Calculated properties

[r2SCAN+rVV10] Pt adatom on free-standing graphene with a 21.8° tilt grain boundary of pentagon-heptagon pairs (remark: this method missed its lab check): binding strength at the deepest site, measured from the isolated atom (positive if bound) = 2.22 eV, energy at the penetration transition state, referenced to the free atom = 2.77 eV, relative energy of the deepest site (zero: Pt atom in its bulk) = 3.89 eV, saddle-point energy for Pt permeation through the sheet, relative to bulk Pt = 8.88 eV, ΔE at the most stable site, relative to an adatom on the defect-free sheet = -0.47 eV, ΔETS for passing through the sheet (ref. adatom on pristine sheet) = 4.52 eV
[transition-state theory on HSE06-D3(BJ)//r2SCAN+rVV10] OH-terminated amorphous Al2O3 (7.2 OH nm⁻²), HfCl4 adsorbed on a full inhibitor layer of acetic acid (bound by AcOH + OH* → C2H3O2* + H2O; 5.4 per nm²), 1.11 nm² cell, gas at 10 Pa (remark: not checked against measurements; one patch of a glass that a learned potential made; the reference layer relaxed to a lower form; the slab has a lower form; with estimated vibrations): log10 of the equilibrium fractional coverage by the intact molecule at 250 °C, ignoring reactions = 0.0
[r2SCAN ΔSCF on r2SCAN+rVV10 geometries] W(110) (clean surface), N atom (in C2H6N; bonded to 2 C, and to 2 W of the surface) of reacted Ta(NMe2)5 (split into C8H24N4Ta (on W) and C2H6N (on W)), coverage 0.88 per nm² (remark: not checked against measurements; other products may be lower): N 1s core-level shift (CLS) referenced to the average of the distinct N sites bonded to 2 C and Ta in a free Ta(NMe2)5 molecule, with the adsorbate-free substrate's work function added = 1.00 eV, initial-state part of the N 1s shift (relative to N bonded to 2 C and Ta in gaseous Ta(NMe2)5, the mean over its unlike such atoms, after adding the adsorbate-free surface's work function) = 3.21 eV, final-state (screening) part of the N 1s shift (relative to N bonded to 2 C and Ta in gaseous Ta(NMe2)5, the mean over its unlike such atoms, after adding the adsorbate-free surface's work function) = -2.21 eV
[r2SCAN] Ga2O3 (C2/m), β-gallia-type structure, axes b < c < a, β = 104°, in tension along [001], other stresses relaxed: stored elastic energy at 8.1% elongation = 44.6 meV atom⁻¹, stored elastic energy at 8.4% elongation = 47.3 meV atom⁻¹, stored elastic energy at 8.8% elongation = 49.9 meV atom⁻¹, stored elastic energy at 10% elongation = 57.4 meV atom⁻¹